First-principles data

compound	case	theory	remark	result
the reaction CH3CH2I* → CH3CHI* + H* on Ru(0001) precovered with 1.3 PhEt per nm²	1.59 nm² cell, PhEt: ethylbenzene	harmonic transition-state theory on optB88-vdW//rev-vdW-DF2	the same calculation in rev-vdW-DF2 missed its lab check on clean surfaces' barriers; further bonds break past the saddle	log10 k_fwd (s⁻¹) at 200 °C -0.2; log10 k_fwd (s⁻¹) at 300 °C 2.1; log10 k_fwd (s⁻¹) at 400 °C 3.7
the reaction Ir(C2H4)2(Cp)* → Ir(cyclo[CCHCHCHCH])(C2H4)2* + H* on Ir(111)	-	harmonic transition-state theory on optB88-vdW//rev-vdW-DF2	the same calculation in rev-vdW-DF2 missed its lab check on barriers; the barrier may be too low, as DFT didn't follow the whole path; no saddle, as the path falls straight to the products	log10 k_fwd (s⁻¹) at 200 °C 11.7; log10 k_fwd (s⁻¹) at 300 °C 12.0; log10 k_fwd (s⁻¹) at 400 °C 12.1
CH3CH2OH* → CH3CH2O* + H* on Mo(110) already carrying 1.7 × 10¹⁴ C6H6/cm²	A = 1.75 nm²	harmonic transition-state theory on optB88-vdW//rev-vdW-DF2	the same calculation in rev-vdW-DF2 missed its lab check on clean surfaces' barriers	log10 k_fwd (s⁻¹) at 200 °C 13.0; log10 k_fwd (s⁻¹) at 300 °C 13.0; log10 k_fwd (s⁻¹) at 400 °C 13.0; log10 of the backward rate constant in site⁻¹ s⁻¹ at 300 °C and unit coverages -2.3
elementary step cyclo[C(CH2CH3)(SiH)CHCHCHCH]* → cyclo[C(CH2CH3)(Si)CHCHCHCH]* + H* on the Co/Si-terminated CoSi2(110) surface	-	harmonic transition-state theory on r2SCAN+rVV10//rev-vdW-DF2	the same calculation in rev-vdW-DF2 missed its lab check on barriers	log10 k_fwd (s⁻¹) at 200 °C 10.0; log10 k_fwd (s⁻¹) at 300 °C 10.8; log10 k_fwd (s⁻¹) at 400 °C 11.5; log10 of the backward rate constant in site⁻¹ s⁻¹ at 300 °C and unit coverages 7.3